[r²SCAN] anatase (titanium(IV) oxide), interstitial C atom: nearest-neighbor C-O distance (charge state +4) = 1.28 Å, nearest-neighbor C-O distance (charge state 0) = 1.23 Å